{"formula": "Ta3WC3", "sg": "R3m", "case": "partner: Cu(111), face: (0 0 1)", "xc": "r2SCAN meta-GGA", "W_adh with Cu(111) (DFT, r²SCAN) [J/m2]": 3.95}
{"formula": "Ta on Cd2SeTe (001)", "xc": "r²SCAN with HSE06 band edges", "remark": "this method failed a lab check: a barrier's change between two contacts on one III–V crystal; this method failed a lab check: a barrier's change between two nitrides or other such compounds on Si or Ge", "Schottky barrier to the conduction band [eV]": 0.243, "Schottky barrier to the valence band [eV]": 0.854}
{"formula": "trigonal PtS2 (0001)/cubic HfO2 (111) interface", "xc": "r²SCAN+rVV10 with HSE06 band edges", "VBO (film − the substrate) [eV]": 1.29, "CBO (film − the substrate) [eV]": -2.94}
{"formula": "ML MoTe2 supported on RuO2 (110)", "xc": "r²SCAN+rVV10", "Wad (unrelaxed) [J/m2]": 0.523, "height of the monolayer above the substrate surface [Å]": 2.33, "contact work function [eV]": 5.47, "sheet-induced vacuum level shift [eV]": -0.729}
{"formula": "Hf3P", "sg": "I-4", "case": "(150) surface", "xc": "r2SCAN meta-GGA", "work function φ [eV]": 3.5}
{"formula": "R-3m PdCoO2(01-12) on Cmcm TiSi2(001)", "xc": "r²SCAN+rVV10", "interfacial work of separation [J/m2]": 2.65, "minimum distance across the interface d_min [Å]": 1.70, "work function of the film minus that of the substrate [eV]": 0.449}
{"formula": "rhombohedral CdCl2 (0001)/cubic ZnSe (111)B interface, coincidence cell 2", "xc": "r²SCAN+rVV10 with HSE06 band edges", "VBO (film − the substrate) [eV]": -3.63, "CBO (film − the substrate) [eV]": -1.11}
{"formula": "Si0.65625Ge0.3125Sn0.03125–Ge0.125Si0.875 heterointerface, pseudomorphic on Ge0.125Si0.875(001)", "xc": "HSE06 + SOC", "CBO (second layer − the first layer) [eV]": -0.0657, "VBO (first layer − the second layer) [eV]": 0.311, "calculated band gap of the first layer [eV]": 0.825, "calculated band gap of the second layer [eV]": 1.07}